First-principles data

crystal	case	theory	remark	result
amorphous In-Ga-Zn oxide (In:Ga:Zn = 1:4:1)	O atom (bonded to 1 In and 3 Ga; 3.70 Å from the defect) at interstitial H (charge -1; as H on metal; nearest metals Ga at 1.5 Å, Ga at 2.6 Å, Ga at 2.6 Å, In at 2.9 Å and Zn at 3.2 Å)	LAK on r²SCAN geometries	such values missed their lab check; a learned potential made the glass; usually not the lowest form at this charge; includes a lasting rearrangement of the glass	quadrupole coupling C_Q of ¹⁷O -2.44 MHz
low-density non-crystalline InGaZnO₄ (mass density 4.75 g/cm³)	O atom (bonded to 3 In; 2.42 Å from the defect) at two interstitial H from a split H2 (charge 0; as one H on metal and a hydroxyl; the metals nearest to either H are Zn at 1.9 Å, In at 1.9 Å, Ga at 2.4 Å, In at 2.5 Å and Zn at 3.2 Å)	r²SCAN	such values missed their lab check; a learned potential made the glass	quadrupole coupling C_Q of ¹⁷O 5.69 MHz; field-gradient asymmetry η 0.69
amorphous In-Zn mixed oxide with a molar In-to-Zn ratio of 5:1	O atom (bonded to 3 In and 1 Zn; 2.74 Å from the defect) at an O vacancy holding one H (charge +1; as H on metal; the missing O was bonded to 3 In; nearest metals In at 1.9 Å, In at 2.0 Å, In at 2.1 Å, In at 3.6 Å and In at 3.7 Å)	r²SCAN	such values missed their lab check; a learned potential made the glass; the sign means little, as η is near 1	quadrupole coupling C_Q of ¹⁷O 3.05 MHz; field-gradient asymmetry η 0.97
amorphous In-Ga mixed oxide with a molar In-to-Ga ratio of 2:1	O atom (bonded to 3 In; 3.76 Å from the defect) at an O vacancy (charge +2; the missing O was bonded to 2 In and 1 Ga; nearest metals Ga at 2.0 Å, In at 2.3 Å, In at 2.6 Å, Ga at 2.9 Å and Ga at 3.7 Å)	LAK on r²SCAN geometries	such values missed their lab check; a learned potential made the glass	quadrupole coupling C_Q of ¹⁷O 5.84 MHz